compound & case & theory & remark & shortest gallium–sulfur distance for 6-coordinate gallium [Å] & longest Ga-S distance for 6-coordinate Ga [Å] & shortest gallium–sulfur distance for 5-coordinate gallium [Å] & longest Ga-S distance for 5-coordinate Ga [Å] \\
\hline
an α-In2Se3-type monolayer of Ga2S3 & at -1% biaxial strain, uniform polarization reversal at fixed lattice, at the transition state & r2SCAN+rVV10 & not checked against measurements & 2.21 & 3.42 & 2.21 & 3.19 \\